{"compound": "titanium yttrium aluminum oxide (TiYAl2O6)", "space_group": "#121", "method": "PBEsol", "crystal density [g/cm^3]": 5.008, "⟨dNN⟩ [angstrom]": 1.932, "cell length a [angstrom]": 5.094, "unit-cell parameter c [angstrom]": 7.328, "mean bond length between the Ti site and its 12 nearest neighbours [angstrom]": 2.573}
{"compound": "cadmium mercury beryllium sulfide (CdHgBe2S4)", "space_group": "#156", "system": "-0.75% uniaxial strain along [0001]", "method": "PBE+rVV10L", "mean atomic volume [Å3/atom]": 20}
{"compound": "In3GaP4", "space_group": "Pmm2", "system": "+1.5% biaxial strain in the (001) plane", "method": "PBEsol", "electron effective mass [m₀]": 0.06}
{"compound": "Mo2SeS3", "system": "sheet", "method": "Stillinger-Weber (force field)", "remark": "without LO-TO splitting", "ω_max(Γ) [cm⁻¹]": 498}